Calculated properties

| crystal | symmetry | case | theory | calculated Eg (direct) [eV] |
|---|---|---|---|---|
| AgRbSiBr6 | #149 | - | HSE06 | 2.913 |
| Al3GaP2Sb2 | #38 | -2% uniaxial strain along [001] | DD-RSH-CAM | 1.137 |
| CSe | #62 | - | HSE06+D3 | 4.263 |
| W3Se2Te4 | #187 | - | rev-vdW-DF2 | 0.498 |